Q: What does r2SCAN give for tetragonal Ca₄BiPO (No. 107)?
A: The position of the strongest Raman peak is 145 cm-1, the Raman peak area percent (strongest line) is 32, the absolute Raman efficiency of the dominant peak is 210 ×10⁻⁹ per cm per sr, the combined scattering efficiency of all Raman-active modes is 670 ×10⁻⁹ per cm per sr and the mean optical dielectric constant is 7.47.

Q: What does r2SCAN give for ErAgW2O8 (C2/m)?
A: The root-mean-square displacement of Ag along one axis at 0 K is 0.052 angstrom, the root-mean-square displacement of Er along one axis at 0 K is 0.031 angstrom, the root-mean-square displacement of W along one axis at 0 K is 0.028 angstrom and the root-mean-square displacement of O along one axis at 0 K is 0.056 angstrom.